Calculated properties

When the (1 1 0) IrRhIn2 surface (Fm-3m) (film 4.5 angstroms in thickness) is calculated with r²SCAN+SOC, the surface energy γ is 1.37 J m⁻².
We ran rVV10 on the (1 1 0) CaNbRh2 surface (P4/mmm) (film 6.7 angstroms in thickness) and found that its WF is 3.90 eV.
We ran PET-OMat-S (machine-learned potential) on Pd2B (Pnnm) and found that its enthalpy of formation is -0.28 eV per atom.
When the (0 1 0) Sc3Rh surface (Pnma) (film 4.2 angstroms in thickness) is calculated with r2SCAN meta-GGA, the surface energy γ is 1.31 J m⁻².
We ran r2SCAN meta-GGA on a neutral Hf-on-Ta antisite (site 1 of 3) in HfTa5Mo6 (Immm) (24-atom cell, from the pure elements) and found that its defect formation enthalpy ΔHf is 0.59 eV.
When orthorhombic AgInSe2 is calculated with r²SCAN+rVV10, the calculated band gap is 0.49 eV. Experiment gives AgInSe2 (chalcopyrite, I-42d) a band gap of 1.2 eV (direct).
When a neutral vacancy on the Se sublattice (v(Se)) (next to 1 Ga and 3 Mn) in Mn3GaVSe8 (R3m) (26-atom cell, μi = μi(pure element)) is calculated with r2SCAN meta-GGA (remark: doubtful: the cell may not be fully relaxed), the defect formation enthalpy ΔHf is 1.93 eV.
When the (0 0 1) CaTl2Br4 surface (C2/m) (film 15.8 angstroms in thickness) is calculated with sX-LDA, the calculated lowest direct bandgap is 3.986 eV.
We ran SevenNet-l3i5 (machine-learned potential) on Ir4P3N5 (P1) and found that its aggregate shear-wave velocity VS is 2.111 km/s and its ΘD (elastic) is 307.7 K.
We ran HLE17 on a 2D sheet of Sb6S4Se2Te3 (Cm) (1 ML) and found that its calculated lowest direct bandgap is 1.186 eV.
We ran HSE06 hybrid DFT on the (0 1 0) Cd4HgTe5 surface (Cm) (film 6.9 angstroms in thickness) and found that its average distance from each atom to its closest neighbor is 2.788 Å, its z_max − z_min of the slab's atomic positions is 5.036 Å and its shortest interatomic contact is 2.768 Å.
We ran HSE06 hybrid DFT on a neutral B-on-N antisite in Y2CoNiB2N2 (P-4m2) (32-atom cell) and found that its density of states N(E) averaged over approximately EF ± 0.4 eV is 0.209 states/eV per atom.
When Sc replacing Ti (Sc(Ti)) in TiVFeCo (F-43m) (1-in-8 replacement) is calculated with r2SCAN meta-GGA (remark: doubtful), the density of states N(E) averaged over approximately EF ± 0.4 eV is 0.769 states/eV per atom, the spin polarization ratio near the Fermi energy is 43.91 %, the net spin magnetisation per cell is 12.76 μ_B and the highest spin magnetic moment among all atomic sites is 1.741 μ_B.
When the (0 1 0) BeHg5Te6 surface (Cm) (film 13.5 angstroms in thickness) is calculated with r2SCAN meta-GGA, the CBM depth below vacuum is 4.28 eV.
We ran DFT (PBEsol) on Ni replacing Co (Ni(Co)) (next to 8 Si) in VCo3Si5 (I-4m2) (1-in-12 replacement) and found that its density of states N(E) averaged over approximately EF ± 0.4 eV is 0.338 states/eV per atom.
When a neutral vacancy on the Nb sublattice (VNb) in TaNbCo4 (P-6m2) (36-atom cell, μi = μi(pure element)) is calculated with DFT (PBEsol), the defect formation enthalpy ΔHf is 2.51 eV.
We ran rVV10 on a neutral Mo-on-Se antisite (MoSe) (next to 3 Mo) in WMo3S4Se4 (Pmm2) (24-atom supercell) and found that its net spin magnetisation per cell is 2 μ_B and its highest spin magnetic moment among all atomic sites is 1.649 μ_B.
We ran r²SCAN+rVV10 on a 2D sheet of Zr3TaSe7Te (Cm) (2-layer) and found that its density of states N(E) averaged over approximately EF ± 0.2 eV is 0.323 states/eV per atom.
We ran r2SCAN meta-GGA on Cr replacing Co (CrCo) in FeCo2InN (P2/m) (1-in-12 replacement) and found that its ΔE_sub is -0.07 eV.
When a neutral Mo-on-Zn antisite in MoZn3 (Pm-3m) (32-atom cell) is calculated with DFT-LDA, the density of states N(E) averaged over approximately EF ± 0.4 eV is 0.385 states/eV per atom.
When Hf5Ru4In (P4/mmm) is calculated with r2SCAN meta-GGA, the enthalpy of formation is -0.70 eV per atom.
We ran r²SCAN+rVV10 on Mg2GeSiO6 (P2_1/c) and found that its conduction-band effective mass is 0.48 m_e.
When Ni3CuAl2 (P4/mmm) is calculated with r2SCAN meta-GGA, the a-axis length is 2.892 Å and the c-axis length is 8.195 Å.
We ran r2SCAN meta-GGA on Au replacing Hg (AuHg) (site 2 of 2) in BeHg3Te4 (Amm2) (1-in-12 replacement) and found that its ΔE_sub is 0.59 eV.
When a neutral Ge-on-Au antisite (GeAu) (4-fold site) in Ba2Au3Ga4Ge (P-4m2) (30-atom cell, μi = μi(pure element)) is calculated with r²SCAN+SOC (remark: doubtful: it includes the strain energy of another functional's geometry), the defect formation enthalpy ΔHf is 0.28 eV.
When Ca substituting for Mg in MgWRh6 (P4/mmm) (1 in 4) is calculated with r2SCAN meta-GGA, the a-axis length is 5.469 Å, the c-axis length is 3.827 Å, the mean dopant–neighbour distance over the 12 closest atoms is 2.805 Å and the relative change in volume per atom is 1.399 %.
When the (1 0 0) Ca2Ag surface (I4/mmm) (film 7.3 angstroms in thickness) is calculated with r2SCAN meta-GGA, the surface energy γ is 0.74 J m⁻².
We ran r²SCAN+SOC on W replacing Ti (WTi) in Hf2Nb2TiC5 (R3m) (1-in-4 replacement) (remark: doubtful: it includes the strain energy of another functional's geometry) and found that its ΔE_sub is 1.86 eV.
When K replacing Sr (K(Sr)) in SrV2O6 (C2/m) (1-in-6 replacement) is calculated with r²SCAN+D3(BJ), the net spin magnetisation per cell is 1 μ_B and the highest spin magnetic moment among all atomic sites is 0.201 μ_B.
When a neutral Si-on-Hg antisite in Tl2HgSiSe4 (I-42m) (32-atom cell, from the pure elements) is calculated with DFT (PBEsol), the defect formation enthalpy ΔHf is 0.91 eV.
When a neutral vacancy on the N sublattice (VN) (site 7 of 8) in YInAl6N8 (Pm) (32-atom supercell) is calculated with optB86b-vdW, the calculated largest spacing between adjacent energy levels near the Fermi level is 1.230 eV and the calculated energy gap between occupied and unoccupied states is 0.000 eV.
When the (100) surface of UNi2P2 (I4/mmm) (7.4 Å film) is calculated with DFT (PBEsol), the density of states N(E) averaged over approximately EF ± 0.2 eV is 1.419 states/eV per atom, the spin polarization ratio near the Fermi energy is 50.74 % and the highest spin magnetic moment among all atomic sites is 2.112 μ_B.